Simulation summary

| compound | space group | method | remark | ΔH_f [eV per atom] |
|---|---|---|---|---|
| BaF₄Mg | #31 | PET-MAD-S 1.6 (machine-learned potential) | doubtful: it relaxed to a cell whose proportions differ from the given one's by over 8% | -3.84 |
| CoO₄Rh₂ | #227 | PBE | doubtful: it includes the strain energy of another functional's geometry | -0.71 |
| Co₂Nb₃Ni₂Si₅ | #25 | r2SCAN | doubtful: it includes the strain energy of another functional's geometry | -0.37 |
| CuTa₂ | #123 | SevenNet-l3i5 (machine-learned potential) | doubtful: it relaxed to a cell whose proportions differ from the given one's by over 8% | 0.60 |
| LuO₃Y | #167 | PBE | - | -3.49 |
| LaO₆Sc₂Y | #123 | PBEsol | - | -3.31 |
| AlBi₂O₆Ru | #123 | PBE | - | -1.34 |
| Au₂O₄Sr | #88 | r2SCAN | doubtful | -1.28 |
| ordered SrZr₀.₅Ti₀.₅O₃ | #87 | optB88-vdW | doubtful: it includes the strain energy of another functional's geometry | -3.57 |
| AlInSe₃ | #155 | PBEsol | - | -0.62 |
| ordered Ge₁.₅Si₁.₅N₄ | #5 | LDA | doubtful: it includes the strain energy of another functional's geometry | -0.96 |
| CaHfO₆PbSn | #216 | PBEsol | - | -2.37 |
| ordered WTaSe₁.₅Te₂.₅ | #156 | PET-OMat-S (machine-learned potential) | doubtful: it includes the strain energy of another functional's geometry | -0.37 |
| AgF₆Ge | #2 | LDA | doubtful | -2.09 |
| ordered SnS₀.₅SeTe₀.₅ | #156 | PET-MAD-S 1.6 (machine-learned potential) | doubtful: it includes the strain energy of another functional's geometry | -0.09 |
| SeTe₂Zn₃ | #156 | PET-OMat-S (machine-learned potential) | - | -0.53 |
| Be₂ClN₂Y | #187 | PBE | - | -0.96 |
| Fe6Co2PtNi3 | Pm | PBE | - | -0.05 |
| Hf₂KO₆Y | #123 | MS2 | doubtful: it includes the strain energy of another functional's geometry | -3.36 |
| MgZn7O8 | Pm | SCAN | doubtful: it includes the strain energy of another functional's geometry | -1.82 |
| ordered InP₀.₂As₀.₂Sb₀.₆ | #160 | PBEsol | - | -0.08 |
| ordered Ba₀.₅Sr₀.₅HfO₃ | #123 | PBE | doubtful: it includes the strain energy of another functional's geometry | -3.43 |
| AgHfNiO₄ | #74 | PBE+U | - | -2.05 |
| AsSbSeTe2 | Imm2 | r2SCAN+D3(BJ) | doubtful: it includes the strain energy of another functional's geometry | 0.07 |